Q: What does r2SCAN meta-GGA give for ordered Ga0.25Al0.75N (Pm)?
A: The rms atomic displacement of gallium per Cartesian direction at 298 K is 0.056 Å, the rms atomic displacement of aluminum per Cartesian direction at 298 K is 0.056 Å and the rms atomic displacement of nitrogen per Cartesian direction at 298 K is 0.059 Å.

Task: estimate the r2SCAN+rVV10 result for Ba2HfS2Se2 (I4/mmm).
Answer: rms atomic displacement of barium per Cartesian direction at 298 K 0.109 Å, rms atomic displacement of hafnium per Cartesian direction at 298 K 0.083 Å, rms atomic displacement of selenium per Cartesian direction at 298 K 0.112 Å and rms atomic displacement of sulfur per Cartesian direction at 298 K 0.108 Å

Task: estimate the r2SCAN+U result for layered CrLiO2 (R-3m).
Answer: rms atomic displacement of lithium per Cartesian direction at 298 K 0.115 Å, rms atomic displacement of chromium per Cartesian direction at 298 K 0.055 Å and rms atomic displacement of oxygen per Cartesian direction at 298 K 0.066 Å

Task: estimate the r2SCAN meta-GGA result for Bi2BrO4Y (P4/mmm).
Answer: rms atomic displacement of yttrium per Cartesian direction at 298 K 0.077 Å, rms atomic displacement of bismuth per Cartesian direction at 298 K 0.075 Å, rms atomic displacement of oxygen per Cartesian direction at 298 K 0.085 Å and rms atomic displacement of bromine per Cartesian direction at 298 K 0.121 Å

Q: What does r2SCAN meta-GGA give for double perovskite IrNaNd2O6?
A: The rms atomic displacement of sodium per Cartesian direction at 298 K is 0.086 Å, the rms atomic displacement of neodymium per Cartesian direction at 298 K is 0.077 Å, the rms atomic displacement of iridium per Cartesian direction at 298 K is 0.059 Å and the rms atomic displacement of oxygen per Cartesian direction at 298 K is 0.088 Å.

Task: estimate the r2SCAN+rVV10 result for Ca2Se4Si (Pnma).
Answer: rms atomic displacement of calcium per Cartesian direction at 298 K 0.127 Å, rms atomic displacement of silicon per Cartesian direction at 298 K 0.104 Å and rms atomic displacement of selenium per Cartesian direction at 298 K 0.120 Å

Task: estimate the r2SCAN+rVV10 result for ordered In0.875Al0.125P (F-43m).
Answer: rms atomic displacement of indium per Cartesian direction at 298 K 0.101 Å, rms atomic displacement of aluminum per Cartesian direction at 298 K 0.094 Å and rms atomic displacement of phosphorus per Cartesian direction at 298 K 0.094 Å

Task: estimate the r2SCAN meta-GGA result for Ba2CuO3 (barium copper oxide) (Immm).
Answer: rms atomic displacement of barium per Cartesian direction at 298 K 0.083 Å, rms atomic displacement of copper per Cartesian direction at 298 K 0.079 Å and rms atomic displacement of oxygen per Cartesian direction at 298 K 0.097 Å